Simulation summary

When the Sn(C₁₄H₂₂N₂) crystal (molecular crystal, space group Cmcm, 2 formula units per primitive cell) is calculated with rev-vdW-DF2 (remark: this method missed its lab check on differences between like compounds; this functional's sublimation energies depend on the pseudopotentials), the sublimation energy excluding zero-point and thermal contributions is 112.2 kJ/mol, the molar enthalpy of sublimation at T = 298 K is 109.3 kJ/mol, the static sublimation energy without molecular relaxation is 114.7 kJ/mol and the energy of the gas-phase optimised molecule relative to the isolated molecule in its crystal conformation is -2.5 kJ/mol.

We ran PBE0-D4//rev-vdW-DF2 on solid Mg(C8H20N2)(hfac)2 (C8H20N2 has SMILES CCN(CC)CCN(C)C) (molecular crystal, space group P21/c, 4 formula units per primitive cell, an ordered model of a disordered crystal) (remark: the same calculation in rev-vdW-DF2 missed its lab check on differences between like compounds) and found that its sublimation energy excluding zero-point and thermal contributions is 98.2 kJ/mol, its sublimation enthalpy at 298 K, estimated as the static lattice energy magnitude minus 2RT is 93.2 kJ/mol and its ΔE_disp (D4 part of the static sublimation energy) is 107.9 kJ/mol.

We ran rev-vdW-DF2 on solid Ru(C6H5O)(C5H5) (C6H5O has SMILES [O-]C=C1C=CC=C1) (molecular crystal, space group P212121, 4 formula units per primitive cell, hypothetical packing copied from the Fe analogue) (remark: this method missed its lab check on differences between like compounds; this functional's sublimation energies depend on the pseudopotentials) and found that its sublimation energy excluding zero-point and thermal contributions is 102.7 kJ/mol, its molar enthalpy of sublimation at T = 298 K is 96.2 kJ/mol, its static sublimation energy without molecular relaxation is 104.8 kJ/mol and its energy of the gas-phase optimised molecule relative to the isolated molecule in its crystal conformation is -2.1 kJ/mol.

When solid Sc(C5H7O3)3 (C5H7O3 has SMILES COC(=O)C=C(C)[O-]) (molecular crystal, space group P-1, 2 formula units per primitive cell, hypothetical packing copied from the Al analogue) is calculated with r2SCAN+rVV10//rev-vdW-DF2 (remark: the same calculation in rev-vdW-DF2 missed its lab check on differences between like compounds), the sublimation energy excluding zero-point and thermal contributions is 144.1 kJ/mol and the sublimation enthalpy at 298 K, estimated as the static lattice energy magnitude minus 2RT is 139.1 kJ/mol.

We ran rev-vdW-DF2 on the sublimation 1/2 Ga2(C3H7S)6(s) → GaC9H21S3(g) (C3H7S has SMILES CC(C)[S-]) (molecular crystal, space group P-1, 1 formula unit per primitive cell, hypothetical packing copied from the Al analogue, an ordered model of a disordered crystal) (remark: this method missed its lab check on differences between like compounds; this functional's sublimation energies depend on the pseudopotentials) and found that its sublimation energy excluding zero-point and thermal contributions is 143.2 kJ/mol and its sublimation enthalpy at 298 K, estimated as the static lattice energy magnitude minus 2RT is 138.3 kJ/mol.

When the sublimation 1/2 Ti2(C6H15NSi)2(NMe2)4(s) → TiC10H27N3Si(g) (C6H15NSi has SMILES CC[Si]([N-2])(CC)CC) (molecular crystal, space group P21/c, 2 formula units per primitive cell) is calculated with rev-vdW-DF2 (remark: this method missed its lab check on differences between like compounds; this functional's sublimation energies depend on the pseudopotentials), the sublimation energy excluding zero-point and thermal contributions is 294.5 kJ/mol and the molar enthalpy of sublimation at T = 298 K is 291.0 kJ/mol.

We ran r2SCAN-D4//rev-vdW-DF2 on solid Ga2(C10H22N2O2)(iPr)4 (C10H22N2O2 has SMILES CC(C)(C)N([O-])CCN([O-])C(C)(C)C) (molecular crystal, space group P21/c, 4 formula units per primitive cell) (remark: the same calculation in rev-vdW-DF2 missed its lab check on differences between like compounds) and found that its sublimation energy excluding zero-point and thermal contributions is 128.3 kJ/mol, its sublimation enthalpy at 298 K, estimated as the static lattice energy magnitude minus 2RT is 123.4 kJ/mol and its ΔE_disp (D4 part of the static sublimation energy) is 90.9 kJ/mol.

We ran r2SCAN-D4//rev-vdW-DF2 on solid Ni(C12H28NP2STe)2 (C12H28NP2STe has SMILES CC(C)P(=S)(N=P([Te-])(C(C)C)C(C)C)C(C)C) (molecular crystal, space group P-1, 1 formula unit per primitive cell) (remark: the same calculation in rev-vdW-DF2 missed its lab check on differences between like compounds) and found that its sublimation energy excluding zero-point and thermal contributions is 200.4 kJ/mol, its molar enthalpy of sublimation at T = 298 K is 197.6 kJ/mol and its ΔE_disp (D4 part of the static sublimation energy) is 139.4 kJ/mol.